monoclinic MgCdSi2As4 (Pc, no. 7); r2SCANh; calculated minimum vertical gap between the valence and conduction bands: 2.05 eV; D_calc: 4.33 g cm⁻³; energy relative to competing phases: 3 meV per atom
orthorhombic Cr2B9P13 (Amm2, no. 38); DFT-r2SCAN; net spin moment: 0.00 μ_B/atom
triclinic Cu2Mo3Se4 (P-1, no. 2); DFT-r2SCAN; D_calc: 6.87 g cm⁻³; energy relative to competing phases: 36 meV per atom; E_coh: 4.33 eV/atom; density of states at the Fermi level: 0.41 per eV per atom
orthorhombic Sc2Nb3Al2Si2 (Pnma, no. 62); DFT-r2SCAN; bulk modulus B: 134 GPa
monoclinic Cs2Ca2BiSb (P21/m, no. 11); r2SCAN+rVV10; net spin moment: 0.00 μ_B/atom
GeW2Si3O14 (P2); DFT-HSE06; calculated minimum vertical gap between the valence and conduction bands: 4.84 eV
LuY2In3O9 (P63cm); DFT-HSE06; atomic volume: 13.8 A^3/atom
rhombohedral Sc7W9C16 (R-3m, no. 166); DFT-r2SCAN; bulk modulus B: 286 GPa